Computed values

crystal	symmetry	case	functional	result	lab value
GeIn2S5	C2/m	-	r2SCAN	ΔE_f -0.61 eV/atom	-
As2In2TeZn(132) slab	Imm2	-	r2SCAN	surface energy 0.50 J m-2	-
BrF4KRb2TeZr	I4mm	-	r2SCAN	magnetic moment per atom 0.00 μB/atom	-
Al2STe2	R-3m	-	r2SCAN+rVV10	ρ_calc 4.60 g cm⁻³; signed distance to the hull of all other phases (positive above) 239 meV atom⁻¹; E_coh 3.65 eV/atom; Fermi-level density of states 0.19 per eV per atom	-
C3Mo2TaV2	I4/mmm	-	PBEsol	ΔE_f -0.37 eV/atom	-
Y2MgO4	Pbca	-	r2SCAN	ρ_calc 4.94 g cm⁻³; signed distance to the hull of all other phases (positive above) 174 meV atom⁻¹; E_coh 6.49 eV/atom	-
GeS6Ti2Zn	Imma	-	r2SCAN+rVV10	ΔE_f -1.13 eV/atom	-
MnO6V3	P1	-	r2SCAN+U	ΔE_f -2.40 eV/atom	-
BiO4Ru	P21/c	-	r2SCAN	ρ_calc 8.21 g cm⁻³; signed distance to the hull of all other phases (positive above) 7 meV atom⁻¹; E_coh 4.52 eV/atom	-
Ag2OF	P-3m1	-	r2SCAN	volume 13.6 Å^3/atom	-
FeO	C2/c	-	r2SCAN+U	ρ_calc 5.67 g cm⁻³; signed distance to the hull of all other phases (positive above) 93 meV atom⁻¹	FeO (wüstite, Fm-3m): density 5.9 g/cm³
B20 NiSi	P213	(100) surface, no spin	r2SCAN	electron work function 4.74 eV	NiSi (Pnma): work function 4.84 eV (approximate value)
Li4NbO5	P-1	start: HSE06	G0W0@HSE06	bandgap from single-shot GW on top of HSE06 3.24 eV; G0W0/HSE06 lowest spin-allowed direct bandgap 3.29 eV; exchange splitting of the conduction band minimum from G0W0 on top of HSE06 3.80 eV; valence band edge spin splitting (HSE06+G0W0) 0.22 eV	-
CaRuSiSe5	Pmmn	-	r2SCAN	ρ_calc 4.54 g cm⁻³; signed distance to the hull of all other phases (positive above) 297 meV atom⁻¹; E_coh 3.89 eV/atom; Fermi-level density of states 0.29 per eV per atom	-
Zn2Ge5(NH2)4S10	I-4	-	HSE06	theoretical electronic band gap 3.99 eV	-
ZnTa2N4	Pnma	-	r2SCAN	magnetic moment per atom 0.00 μB/atom	-